harmonic transition-state theory on r2SCAN+rVV10//rev-vdW-DF2 gives the reaction C2* → 2 C* on Si-terminated NiSi2(111) (remark: the same calculation in rev-vdW-DF2 missed its lab check on barriers; the surface itself rearranges; a much lower path may exist) a 200 °C forward rate constant, log10(k/s⁻¹) of -22.6, a 300 °C forward rate constant, log10(k/s⁻¹) of -16.4, a 400 °C forward rate constant, log10(k/s⁻¹) of -12.1 and a log10 of the reverse rate constant in s⁻¹ at 300 °C, per site at unit coverages of 5.5.
DD-r2SCAN gives a complex of interstitial O and a Si atom occupying a Zr lattice site in m-zirconia (in its lowest form at each charge) (remark: not checked against measurements) a transition level (0/-2) above Ev of 2.67 eV, a ∂(ε(0/-2) − E_VBM)/∂P of -7 meV/GPa and a pressure derivative of the (0/-2) level depth below the conduction-band minimum of 8 meV/GPa.
DFT (PBEsol) gives off-center Cl on Zr's site in ZrSi (zirconium monosilicide) (space group Cmcm) (remark: not checked against measurements) a ΔEf relative to the most stable Cl site (Zr-rich limit set by E_f = 0 for a native defect) of 6.62 eV, a ΔEf relative to the most stable Cl site (Si-rich limit set by E_f = 0 for a native defect) of 0.00 eV and a defect formation energy relative to the lowest-energy Cl site, with chemical potentials halfway between their extremes of 2.73 eV.
r2SCAN-D4//ωB97X-D3(BJ) predicts that the appearance of Cl⁺ from gaseous GaCl(NH2) under electron impact (co-products: Ga(NH2) + 2 e⁻) (remark: not checked against measurements) has a thermochemical onset at 0 K of 15.67 eV.
HSE06-D3(BJ) on r2SCAN+rVV10 geometries gives a bilayer of α-In2Se3 (fourfold side down) midway between AbBcA BcCaB and AbBcA CaAbC stacking (sites lettered from the bottom, anions in capitals) (remark: not checked against measurements; a layer's own planes slip at some shifts, so it may keep its form only by symmetry; sensitive to the layer spacing, which this method didn't relax) an energy relative to AbBcA BcCaB stacking of 38.00 meV per unit cell.
optB88-vdW//rev-vdW-DF2 predicts that the reaction Si3H8* + F* → SiH3SiH2SiH2* + HF* on Si-terminated tetragonal MoSi2(112) (remark: the same calculation in rev-vdW-DF2 missed its lab check) has a reaction barrier referenced to the separately adsorbed reactants of 2.05 eV.
r2SCAN+rVV10 gives a freestanding HfO2 membrane with (001) faces and 6 cation layers, derived from the tetragonal P42/nmc polymorph (indexed on a 3.6 × 3.6 × 5.2 Å cell, with 2 HCl taken up on each face per 25 Å² cell) (remark: not checked against measurements) a layer-averaged bond length for cation layer 1 (layer 1 outermost, both faces averaged) of 2.167 Å, a layer-averaged bond length for cation layer 2 (layer 1 outermost, both faces averaged) of 2.141 Å and a layer-averaged bond length for cation layer 3 (layer 1 outermost, both faces averaged) of 2.142 Å.
ωB97M-V//ωB97X-D3(BJ) gives the gas-phase dissociative electron attachment e⁻ + GaHF → GaF + H⁻ (remark: not checked against measurements) a thermochemical onset at 0 K of 0.02 eV.
r2SCAN+rVV10//rev-vdW-DF2 gives CH2CH(a) → C2H2(a) + H(a) on the Si-terminated (10-12) face of NbSi2 (remark: the same calculation in rev-vdW-DF2 missed its lab check; the barrier may be far too high, as the path may not begin at the reactant's lowest pose) a forward activation barrier from the adsorbed reactant of 0.79 eV.
r2SCAN meta-GGA predicts that NbRuB (space group Pmma) (r2SCAN structure, axes b < c < a) has an areal ballistic conductance for transport normal to the (111) plane of 0.665 ×10¹⁵ S/m².
ωB97M-V/SMD//B3LYP-D4 predicts that Si–O bond cleavage in Si(OH)2F-OSiH3 (SiO2 cluster model) by two HF molecules in aqueous solution (3 further explicit waters, etchant at 1 mol/L, its parts already together, associative path) (remark: this method missed its lab check) has a product-complex free energy at 25 °C, referenced to the free reactants of 4.0 kJ/mol.
harmonic transition-state theory on r2SCAN+rVV10//rev-vdW-DF2 predicts that Al(CH2CHCH2)(C2H5)(a) → Al(C2H5)(a) + CH2CHCH2(a), RhAl(110), Al/Rh termination (remark: the same calculation in rev-vdW-DF2 missed its lab check on barriers; a bond is so stretched that an adsorbate may be little more than its pieces) has a 200 °C forward rate constant, log10(k/s⁻¹) of 10.6, a 300 °C forward rate constant, log10(k/s⁻¹) of 11.0 and a 400 °C forward rate constant, log10(k/s⁻¹) of 11.2.
r2SCAN meta-GGA gives an O atom (bonded to 1 In and 2 Ga; 2.67 Å from the defect) at an O vacancy holding one H (charge +1; as H on metal; the missing O was bonded to 2 In and 1 Ga; nearest metals Ga at 1.9 Å, In at 2.1 Å, In at 2.5 Å, Ga at 3.3 Å and In at 3.7 Å) in low-density a-InGaZnO4 (ρ = 4.75 g/cm³) (remark: such values missed their lab check; a learned potential made the glass) a ¹⁷O quadrupolar coupling constant C_Q of 5.35 MHz and a η (EFG) of 0.40.
r2SCAN meta-GGA predicts that an In atom (neighbours O at 2.07, 2.07, 2.13, 2.22, 2.40 and 2.47 Å; nearest metal Ga at 3.11 Å; 4.64 Å from the defect) at an O vacancy (charge +1; the missing O was bonded to 1 In and 2 Ga; nearest metals Ga at 1.6 Å, Ga at 2.8 Å, In at 2.8 Å, In at 2.9 Å and Zn at 3.2 Å) in amorphous oxide with a metal composition of In:Ga:Zn = 1:2:1 (remark: a learned potential made the glass; this form is never the stable one in HSE06) has an integrated s spin density within the atom's PAW sphere of 0.005 electrons, a spin-up minus spin-down p occupancy of the atom's PAW sphere of 0.000 electrons and a l = 2 spin population in the atom's PAW augmentation sphere of 0.000 electrons.
RPBE + harmonic transition-state theory on rescaled rev-vdW-DF2 geometries and vibrations gives outward diffusion of C at the Mo(110) surface (1.8 C atoms/nm², from its most stable site 2.15 to 4.3 Å deep to that up to 2.15 Å deep) a log₁₀ rate constant (s⁻¹) at 200 °C of -2.5, a log₁₀ rate constant (s⁻¹) at 300 °C of 0.2 and a log₁₀ rate constant (s⁻¹) at 400 °C of 2.2.
r2SCAN+rVV10 predicts that tetragonal (P42/nmc) HfO2 with Lu on 12.5% of the cation sites and Nb on 12.5% of the cation sites (stress-free, one quasi-random Hf24Lu4Nb4O64 cell) has an effective CN of Lu of 7.7, an average bond length lav of Lu of 2.278 Å, an effective CN of Hf of 6.7, an average bond length lav of Hf of 2.139 Å, an effective CN of Nb of 4.3 and an average bond length lav of Nb of 1.918 Å.